{"compound": "InAgCa3", "space_group": "Cmcm, #63", "method": "r2SCAN meta-GGA", "absorption of a small sphere in water (400 to 700 nm) [μm²/μm³]": 43, "absorption of a small sphere in water (700 to 1350 nm) [μm²/μm³]": 5.3}
{"compound": "GaPr2", "space_group": "Pnma, #62", "method": "r2SCAN meta-GGA", "absorption of a small sphere in water (400 to 700 nm) [μm²/μm³]": 14, "absorption of a small sphere in water (700 to 1350 nm) [μm²/μm³]": 4.4}
{"compound": "Ga14ZnMg", "space_group": "Cmmm, #65", "method": "r2SCAN meta-GGA", "absorption of a small sphere in water (400 to 700 nm) [μm²/μm³]": 2.0, "absorption of a small sphere in water (700 to 1350 nm) [μm²/μm³]": 0.58}
{"compound": "ScY6Te8", "space_group": "Fm-3m, #225", "method": "r2SCAN+rVV10", "absorption of a small sphere in water (400 to 700 nm) [μm²/μm³]": 11, "absorption of a small sphere in water (700 to 1350 nm) [μm²/μm³]": 25}